When CrSnInF6 (space group P3) is calculated with rVV10, the G_VRH is 11.98 GPa, the E_Hill is 30.55 GPa, the elastic modulus C11 is 57.22 GPa, the elastic modulus C12 is 33.63 GPa, the elastic modulus C13 is 12.40 GPa and the elastic modulus C33 is 18.42 GPa.

We ran MACE-MPA-0 (machine-learned potential) on SrCd2O3 (space group Immm) and found that its G_VRH is 35.39 GPa, its E_Hill is 93.57 GPa, its ν (Hill average) is 0.322, its aggregate compressional wave velocity VP is 4.572 km s⁻¹, its polycrystalline shear wave velocity is 2.343 km s⁻¹ and its Debye temperature from elastic wave velocities is 313.6 K.

When AlGaIn3Sb5 (space group Cm) is calculated with GGA-PBEsol, the G_VRH is 23.79 GPa, the E_Hill is 60.88 GPa, the ν (Hill average) is 0.280, the HV (empirical estimate) is 3.592 GPa, the aggregate compressional wave velocity VP is 3.789 km s⁻¹ and the polycrystalline shear wave velocity is 2.096 km s⁻¹.

When Y2Pt2Au (space group Immm) is calculated with GGA-PBEsol, the G_VRH is 35.55 GPa, the E_Hill is 97.48 GPa, the ħω_p (directional average) is 3.751 eV, the direction-averaged resistivity scaling figure of merit (ρ0λ) is 19.38 10⁻¹⁶ Ω m², the ν (Hill average) is 0.371 and the aggregate compressional wave velocity VP is 3.758 km s⁻¹.

We ran SevenNet-0 (machine-learned potential) on GaAgZr (space group C2/m) and found that its G_VRH is 25.79 GPa, its E_Hill is 71.71 GPa, its ν (Hill average) is 0.390, its aggregate compressional wave velocity VP is 4.267 km s⁻¹, its polycrystalline shear wave velocity is 1.810 km s⁻¹ and its Debye temperature from elastic wave velocities is 228.7 K.

When Hg2Li2RbCsSe4 (space group Cmm2) is calculated with GGA-PBEsol, the G_VRH is 9.00 GPa, the E_Hill is 23.28 GPa, the ν (Hill average) is 0.294, the aggregate compressional wave velocity VP is 2.364 km s⁻¹ and the polycrystalline shear wave velocity is 1.278 km s⁻¹.

We ran SevenNet-0 (machine-learned potential) on Sc6Mg2NO (space group Fm-3m) and found that its G_VRH is 42.45 GPa, its E_Hill is 111.3 GPa, its elastic modulus C11 is 168.4 GPa, its elastic modulus C12 is 63.04 GPa, its elastic modulus C44 is 36.72 GPa and its ν (Hill average) is 0.311.

When magnesium selenide (space group R3m) is calculated with r²SCAN, the G_VRH is 17.85 GPa, the E_Hill is 47.89 GPa, the energy relative to zinc blende is -3.23 meV/atom, the ν (Hill average) is 0.342 and the aggregate compressional wave velocity VP is 4.759 km s⁻¹.

We ran PET-OMAD-S (machine-learned potential) on ordered Ga0.25Al0.75N (space group I-42m) and found that its G_VRH is 110.5 GPa, its E_Hill is 278.0 GPa, its elastic modulus C11 is 277.9 GPa, its elastic modulus C12 is 147.7 GPa, its elastic modulus C13 is 148.0 GPa and its elastic modulus C33 is 278.7 GPa.

When AlPd2Ta (space group P4/mmm) is calculated with PET-OMat-S (machine-learned potential), the G_VRH is 73.43 GPa, the E_Hill is 193.4 GPa, the elastic modulus C11 is 265.1 GPa, the elastic modulus C12 is 135.8 GPa, the elastic modulus C13 is 134.8 GPa and the elastic modulus C33 is 242.1 GPa.

When Ga6N5As (space group P31m) is calculated with GFN1-xTB (tight binding), the G_VRH is 46.16 GPa, the E_Hill is 117.1 GPa, the elastic modulus C11 is 152.9 GPa, the elastic modulus C12 is 55.36 GPa, the elastic modulus C13 is 43.01 GPa and the elastic modulus C33 is 168.0 GPa.

When NbTi2CN2 (space group Imm2) is calculated with PET-OMAD-S (machine-learned potential), the G_VRH is 162.5 GPa, the E_Hill is 403.1 GPa, the ν (Hill average) is 0.240, the aggregate compressional wave velocity VP is 8.638 km s⁻¹, the polycrystalline shear wave velocity is 5.050 km s⁻¹ and the Debye temperature from elastic wave velocities is 775.7 K.